Calculated properties

According to r2SCAN+rVV10, orthorhombic C5H9ErN2O8 [C222_1, orthorhombic] has a minimum nitrogen–hydrogen bond distance d_min of 1.02 angstrom, a minimum hydrogen–carbon bond distance d_min of 1.09 angstrom, a minimum carbon–oxygen bond distance d_min of 1.25 angstrom and a minimum erbium–oxygen bond distance d_min of 2.25 angstrom.

According to r2SCAN+rVV10, tetragonal CsI2 [I4/mmm, tetragonal] has a nearest-neighbour spacing d(I–I) of 2.89 angstrom and a minimum cesium–iodine bond distance d_min of 3.80 angstrom.

At the DFT-r2SCAN level, orthorhombic Sr5Ca [Pmmn, orthorhombic] shows a minimum strontium–calcium bond distance d_min of 4.21 angstrom and a nearest-neighbour spacing d(Sr–Sr) of 4.21 angstrom.

According to DFT-r2SCAN, tetragonal Pu2Sc2CBi2 [I4/mmm, tetragonal] has a minimum scandium–carbon bond distance d_min of 2.31 angstrom, a minimum plutonium–carbon bond distance d_min of 2.49 angstrom and a minimum scandium–bismuth bond distance d_min of 3.18 angstrom.

According to DFT-r2SCAN, RuRh2Pt6 [C2/m] has a minimum rhodium–platinum bond distance d_min of 2.70 angstrom and a minimum ruthenium–platinum bond distance d_min of 2.72 angstrom.

According to DFT-r2SCAN, orthorhombic BaIn [Cmmm, orthorhombic] has a nearest-neighbour spacing d(In–In) of 3.10 angstrom and a minimum barium–indium bond distance d_min of 3.66 angstrom.

At the DFT-r2SCAN level, monoclinic Mo2NiP3 [C2/m, monoclinic] shows a minimum nickel–phosphorus bond distance d_min of 2.25 angstrom and a minimum molybdenum–phosphorus bond distance d_min of 2.40 angstrom.

At the r2SCAN+rVV10 level, monoclinic CsBaZnBr5 [C2/c, monoclinic] shows a minimum zinc–bromine bond distance d_min of 2.41 angstrom, a minimum barium–bromine bond distance d_min of 3.05 angstrom and a minimum cesium–bromine bond distance d_min of 3.41 angstrom.

According to DFT-r2SCAN, AgPdS4 [P2/c] has a nearest-neighbour spacing d(S–S) of 2.05 angstrom, a minimum palladium–sulfur bond distance d_min of 2.33 angstrom and a minimum silver–sulfur bond distance d_min of 2.53 angstrom.

According to DFT-r2SCAN, rhombohedral Sr3NpO6 [R-3, rhombohedral] has a minimum neptunium–oxygen bond distance d_min of 2.07 angstrom and a minimum strontium–oxygen bond distance d_min of 2.46 angstrom.

At the DFT-r2SCAN level, Ba4Lu6O13 [Iba2] shows a minimum lutetium–oxygen bond distance d_min of 2.05 angstrom and a minimum barium–oxygen bond distance d_min of 2.66 angstrom.

According to r2SCAN+U, monoclinic Ni5V2O8(OH)4 [C2/m, monoclinic] has a minimum oxygen–hydrogen bond distance d_min of 0.97 angstrom, a minimum vanadium–oxygen bond distance d_min of 1.71 angstrom and a minimum nickel–oxygen bond distance d_min of 1.98 angstrom.

According to DFT-r2SCAN, monoclinic Sr3RuC4 [C2/m, monoclinic] has a nearest-neighbour spacing d(C–C) of 1.29 angstrom, a minimum ruthenium–carbon bond distance d_min of 2.00 angstrom and a minimum strontium–carbon bond distance d_min of 2.74 angstrom.

At the DFT-r2SCAN level, CsCe2NiS5 [Immm] shows a minimum nickel–sulfur bond distance d_min of 2.27 angstrom, a minimum cerium–sulfur bond distance d_min of 2.72 angstrom and a minimum cesium–sulfur bond distance d_min of 3.58 angstrom.

At the r2SCAN+rVV10 level, monoclinic Ho2ScIn3Te6 [C2/m, monoclinic] shows a minimum scandium–tellurium bond distance d_min of 2.96 angstrom, a minimum holmium–tellurium bond distance d_min of 3.05 angstrom and a minimum indium–tellurium bond distance d_min of 3.34 angstrom.

At the r2SCAN+rVV10 level, MgHgCl2 [R-3m] shows a minimum magnesium–chlorine bond distance d_min of 2.48 angstrom and a nearest-neighbour spacing d(Hg–Hg) of 3.57 angstrom.

At the r2SCAN+rVV10 level, monoclinic rhodium tetrafluoride (RhF4) [P2_1/c, monoclinic] shows a minimum rhodium–fluorine bond distance d_min of 1.85 angstrom.

According to DFT-r2SCAN, monoclinic Ag2PdF4 [P2_1/c, monoclinic] has a minimum palladium–fluorine bond distance d_min of 1.97 angstrom and a minimum silver–fluorine bond distance d_min of 2.44 angstrom.

According to DFT-r2SCAN, orthorhombic Ca3Cu2Zn2Si4 [Immm, orthorhombic] has a minimum copper–silicon bond distance d_min of 2.33 angstrom, a minimum zinc–silicon bond distance d_min of 2.53 angstrom, a minimum calcium–copper bond distance d_min of 3.10 angstrom and a minimum calcium–silicon bond distance d_min of 3.10 angstrom.

At the DFT-r2SCAN level, orthorhombic iridium diboride (IrB2) [Pmmn, orthorhombic] shows a nearest-neighbour spacing d(B–B) of 1.81 angstrom and a minimum iridium–boron bond distance d_min of 2.15 angstrom.

According to r2SCAN+rVV10, Rb2NaScBi2 [Ibam] has a minimum scandium–bismuth bond distance d_min of 2.94 angstrom, a minimum sodium–bismuth bond distance d_min of 3.23 angstrom and a minimum rubidium–bismuth bond distance d_min of 3.79 angstrom.

At the DFT-r2SCAN level, tetragonal Nb2MnSi2 [P4/mbm, tetragonal] shows a nearest-neighbour spacing d(Si–Si) of 2.37 angstrom, a minimum manganese–silicon bond distance d_min of 2.55 angstrom and a minimum niobium–silicon bond distance d_min of 2.55 angstrom.

According to r2SCAN+rVV10, tetragonal LaYO2I2 [P4mm, tetragonal] has a minimum yttrium–oxygen bond distance d_min of 2.27 angstrom, a minimum lanthanum–oxygen bond distance d_min of 2.37 angstrom, a minimum yttrium–iodine bond distance d_min of 3.41 angstrom and a minimum lanthanum–iodine bond distance d_min of 3.43 angstrom.

According to r2SCAN+rVV10, monoclinic AuIn6Bi2 [P2/m, monoclinic] has a minimum gold–indium bond distance d_min of 2.80 angstrom and a minimum indium–bismuth bond distance d_min of 3.06 angstrom.

According to DFT-r2SCAN, monoclinic Au3Ge4 [C2/m, monoclinic] has a minimum gold–germanium bond distance d_min of 2.56 angstrom.

At the DFT-r2SCAN level, cubic Cs2KCrH6 [Fm-3m, cubic] shows a minimum chromium–hydrogen bond distance d_min of 1.76 angstrom, a minimum potassium–hydrogen bond distance d_min of 2.70 angstrom and a minimum cesium–hydrogen bond distance d_min of 3.19 angstrom.

According to DFT-r2SCAN, rhombohedral LaSc2Au4Al [R-3m, rhombohedral] has a minimum gold–aluminum bond distance d_min of 2.69 angstrom, a minimum scandium–gold bond distance d_min of 2.77 angstrom and a minimum lanthanum–gold bond distance d_min of 3.26 angstrom.

At the r2SCAN+rVV10 level, CsKWSe4 [P21/m] shows a minimum tungsten–selenium bond distance d_min of 2.31 angstrom, a minimum potassium–selenium bond distance d_min of 3.31 angstrom and a minimum cesium–selenium bond distance d_min of 3.63 angstrom.

At the DFT-r2SCAN level, hexagonal LaPt3Zn2 [P6/mmm, hexagonal] shows a minimum platinum–zinc bond distance d_min of 2.57 angstrom and a minimum lanthanum–zinc bond distance d_min of 3.22 angstrom.

According to DFT-r2SCAN, monoclinic Mg4MnS5 [C2/m, monoclinic] has a minimum magnesium–sulfur bond distance d_min of 2.60 angstrom and a minimum manganese–sulfur bond distance d_min of 2.60 angstrom.

At the DFT-r2SCAN level, monoclinic Sr3Zn2Al4 [C2/m, monoclinic] shows a minimum zinc–aluminum bond distance d_min of 2.63 angstrom and a minimum strontium–aluminum bond distance d_min of 3.27 angstrom.

According to DFT-r2SCAN, cubic Y4PdIn [F-43m, cubic] has a minimum yttrium–palladium bond distance d_min of 2.88 angstrom and a minimum yttrium–indium bond distance d_min of 3.25 angstrom.